* Hf4Zr3CN6 in Cm, F substituting for N (site 6 of 6), 1 in 18: HSE06 (remark: doubtful: it includes the strain energy of another functional's geometry) substitution energy 0.69 eV
* SiSb4Te7 in P-3m1, In substituting for Si, 1 in 4: LDA (remark: doubtful: it includes the strain energy of another functional's geometry) substitution energy -0.94 eV
* Zr2TaWC4 in P2/m, niobium replacing tantalum, on 1 of 4 sublattice sites: HSE06 substitution energy 0.17 eV
* TaTi3C4 in Pm-3m, boron replacing carbon (next to 2 Ta and 4 Ti), on 1 of 16 sublattice sites: N12 (remark: doubtful) substitution energy 0.32 eV